formula & space group & functional & theoretical E$_{g}$ [eV] \\
\hline
triclinic C$_{22}$H$_{12}$N$_{6}$NiS$_{4}$ & P$\bar{1}$, no. 2 & r²SCAN+rVV10 & 0.12 \\